First-principles data

Al2InGaN4 (I-4, #82) / vdW-DF3-opt1 / volume per atom 11.9 A^3/atom
Sc6Te4S (C2/m, #12) / r2SCAN meta-GGA / volume per atom 25.1 A^3/atom
Cs2ZnSnSe4 (I-42m, #121) / DFT-LDA / volume per atom 29.9 A^3/atom
HgTl2PbBr4 (C2/m, #12) / SevenNet-l3i5 (machine-learned potential) (remark: doubtful: it relaxed to a cell whose proportions differ from the given one's by over 8%) / volume per atom 38.8 A^3/atom